Calculated properties

[B3PW91] V₂MgO₅ [Cmcm, No. 63], +3.38% shear strain between [001] and [100]: net moment = 0.25 μB/atom
[DFT-PBEsol] IrFe₃ [P4/mmm, No. 123], +2.4% biaxial strain in the (001) plane: net moment = 2.19 μB/atom